Compound; Symmetry; System; Method; Remark; Result
BaSr2AlO4F; I4/mcm, no. 140; substitutional N impurity at the O site, at the defect's most favorable μ limit; r²SCAN with HSE06 band edges; -; formation energy with Fermi level in mid gap 1.15 eV
K3NaTh2O6; C2/c; Th on Na's site; r²SCAN with HSE06 band edges; -; "transition level above valence band (+3/+2) 4.20 eV; transition level below conduction band (+3/+2) 1.07 eV; transition level above valence band (+2/+1) 4.63 eV; transition level below conduction band (+2/+1) 0.63 eV; transition level above valence band (+1/0) 4.75 eV; transition level below conduction band (+1/0) 0.51 eV"
monoclinic gallium(III) oxide; -; Be–vacancy complex (Be_Ga–V_O); HSE06 hybrid DFT; -; "binding energy (positive if they attract) (Be_Ga(-1) + v_O(+2) → Be_Ga–v_O(+1)) 1.87 eV; binding energy (positive if they attract) (Be_Ga(-1) + v_O(0) → Be_Ga–v_O(-1)) 0.25 eV"
AgCuCdSiSe4; I-4, no. 82; Ag vacancy; HSE06 hybrid DFT; -; "transition level above valence band (0/-1) 0.07 eV; transition level below conduction band (0/-1) 1.30 eV"
Li2W2O7 (lithium ditungstate); P-1, no. 2; self-trapped hole polaron; r2SCAN meta-GGA; -; "trapping energy 0.91 eV; level above valence band 2.32 eV; distortion energy 1.41 eV; hopping barrier 0.40 eV"
BaAlNbO5; C2/c; K on Ba's site, in the growth that favours it most; r²SCAN with HSE06 band edges; further charges may be stable; formation energy with Fermi level in mid gap 0.35 eV
Bi1.5Cr0.5S3; P1; random alloy; r²SCAN+rVV10; The cell didn't keep the structure that is given, since its atoms moved up to 1.3 Å from their sites, so its values are those of a distorted form; "mixing energy 48.6 meV/atom; interaction parameter 0.647 eV per shared site; net spin moment 0.30 μB/atom; density 6.02 g/cm³; volume above Vegard's law 1.9 %"
NbVO5; Pnma, no. 62; -; r2SCAN meta-GGA; -; "nearest neighbours (V–O) 1.69 Å; nearest neighbours (Nb–O) 1.90 Å"
monoclinic hafnia; -; F–vacancy complex (F_O–V_Hf); r2SCAN meta-GGA; "the host may rearrange around F_O–v_Hf(0); the host may rearrange around v_Hf(-1)"; binding energy (positive if they attract) (F_O(+1) + v_Hf(-1) → F_O–v_Hf(0)) 1.02 eV
Cs3Y(PO4)2; P2_1, no. 4; substitutional Cl impurity at the O site, 2a site, fractional coordinates 0.43, 0.32, 0.99, growth limit where the defect forms most readily; r²SCAN with HSE06 band edges; -; formation energy with Fermi level in mid gap 1.78 eV
AlVO4 (aluminium vanadate); C2/m, no. 12; interstitial O; r²SCAN with HSE06 band edges; -; "unpaired electrons (charge +2) 0.00; unpaired electrons (charge +1) 1; unpaired electrons (charge 0) 0.00; unpaired electrons (charge -2) 0.00"
TlP2; P2_1/c, no. 14; -; r²SCAN+rVV10; -; formation energy 0.0 eV per atom
ilmenite NiTiO3; R-3; Ni migration by the interstitial mechanism, charge: 2, path: the easiest; HSE06 on a learned potential's paths; -; migration barrier 2.68 eV
Gd4Ru6O19; I23, no. 197; (110)-oriented surface, top layer O (out of GdO3), then Ru; r2SCAN meta-GGA; -; work function 4.9 eV
Ca2PdCu; P2_1/m, no. 11; (001)-oriented surface, top layer Ca, then Cu; r2SCAN meta-GGA; -; work function 2.4 eV
Nd7S6Cl9; P2/c, no. 13; (010)-oriented surface, top layer 2 Cl, then 2 Cl and 2 Cl, from the bulk band edges; HSE06 hybrid DFT; 4f levels left out; electron affinity 3.6 eV